Calculated properties

## B4 MgS, bands: hse06, direction: fastest, kelvin: 600, field: 100, length: 50, height: 1.75
ensemble Monte Carlo (on r²SCAN's valleys corrected by HSE06, with an input set by hand) results
remark: with an input chosen by hand
electron ⟨v⟩ over the first 50 nm travelled at F = 100 kV/cm and T = 600 K: 0.69 10⁷ cm/s
Monte Carlo electron mobility along the field at 600 K: 80 cm2/V·s

## Mg$_3$N$_2$ (P-3m1, No. 164), bands: hse06, direction: fastest, kelvin: 600, field: 100, length: 50
ensemble Monte Carlo (on r²SCAN's valleys corrected by HSE06) results
electron ⟨v⟩ over the first 50 nm travelled at F = 100 kV/cm and T = 600 K: 0.98 10⁷ cm/s
Monte Carlo electron mobility along the field at 600 K: 120 cm2/V·s